Simulation summary

At the LC-ωPBE level, Mg3ZnO4 (space group Pmm2) (at 4 GPa) shows a computed energy gap of 8.87 eV. At the B1WC level, cubic TiRuAl2 (space group F-43m) (P = 8 GPa) shows a computed energy gap of 1.27 eV.